Calculated properties

Within r2SCAN+rVV10, YH2 (111)/CdAs2 (100) is found to have a shortest nearest-neighbour distance across the interface of 2.56 Å and an interfacial dipole of -1.19 eV.
Within r2SCAN+rVV10, Al (111)/InGaZnO4 (11-20) is found to have a shortest nearest-neighbour distance across the interface of 1.80 Å and an interfacial dipole of 0.182 eV.
Tm (0001)/Li2CeN2 (0001) was studied in r2SCAN+rVV10, where its shortest nearest-neighbour distance across the interface equals 2.27 Å and its interfacial dipole equals 2.09 eV.
Within r2SCAN+rVV10, Pd3S (001)/MgB7 (011) is found to have a shortest nearest-neighbour distance across the interface of 2.10 Å and an interfacial dipole of -0.261 eV.
Hf (0001)/cubic C (110), lattice match 4 was studied in r2SCAN+rVV10, where its shortest nearest-neighbour distance across the interface equals 2.11 Å.
Within r2SCAN+rVV10, Fm-3m TiN(100) on P63cm YInO3(10-10) is found to have a shortest nearest-neighbour distance across the interface of 2.06 Å and an interfacial dipole of -0.00545 eV.
Ti (10-11)/CaTa4O11 (11-20) was studied in r2SCAN+rVV10, where its shortest nearest-neighbour distance across the interface equals 1.98 Å and its interfacial dipole equals -0.873 eV.
Within r2SCAN+rVV10, SnF4 (001)/Cu2O (110) is found to have a shortest nearest-neighbour distance across the interface of 1.86 Å and an interfacial dipole of 2.77 eV.
Within r2SCAN+rVV10, Gd2BiO2 (001)/cubic ZnS (100) is found to have a shortest nearest-neighbour distance across the interface of 2.96 Å and an interfacial dipole of -1.73 eV.